## LaCu4Sb3 (P4/mmm), 121Sb Mössbauer spectrum
r2SCAN results
mean isomer shift δ with respect to InSb: 1.41 mm/s

## Ca2Zn5Ga3 (Ibam)
r2SCAN results
minimum Zn–Ga interatomic distance: 2.46 angstrom
minimum Ca–Ga interatomic distance: 3.18 angstrom

## HgMnGa4S8 (P-4)
r2SCAN results
Bader partial charge averaged over Hg sites: 0.60 e
Bader partial charge averaged over Mn sites: 1.25 e
Bader partial charge averaged over Ga sites: 1.32 e
Bader partial charge averaged over S sites: -0.89 e

## MnIn2HfO6 (R3)
r²SCAN+U results
ΔEf: -2.48 eV atom⁻¹